compound  space group  system  theory  remark  highest phonon wavenumber at q = 0 (without LO–TO splitting) [cm-1]
rhombohedral SnTlBr3  R-3  lattice fixed to that of TlSnCl3  rVV10  without LO-TO splitting  149
cubic Ga3AlPt4Ge4  P-43m  -  MACE-MPA-0 (machine-learned potential)  without LO-TO splitting  244
monoclinic TaLaBa2O6  C2/m  -  DFT-r2SCAN  without LO-TO splitting  784
BaCu2O2  I41/amd  +1.5% shear strain between [100] and [001]  DFT-PBEsol  without LO-TO splitting  610
trigonal Hg4Cd2STe5  P3m1  +1.5% [1-100] uniaxial strain  DFT-PBEsol  without LO-TO splitting  260
orthorhombic Zn2CdS2Se  C222  under biaxial strain of +1.5% in the (001) plane  DFT-PBEsol  without LO-TO splitting  304
orthorhombic CdHgBeTe3  Imm2  lattice fixed to that of BeHgZnTe3  DFT-HSE06  without LO-TO splitting  458
tetragonal InBaN  P4/nmm  -  PET-MAD-S 1.6 (machine-learned potential)  without LO-TO splitting  576